Compound	System	Theory	Net number of unpaired spins (0.35 Å apart)	Net number of unpaired spins (0.4 Å apart)	Net number of unpaired spins (0.45 Å apart)	Net number of unpaired spins (0.5 Å apart)	Net number of unpaired spins (0.6 Å apart)	Net number of unpaired spins (0.7 Å apart)
free pair of neutral lithium and chlorine atoms	lowest electronic state found, spin-unrestricted	scalar-relativistic r²SCAN	0.00	0.00	0.00	0.00	0.00	0.00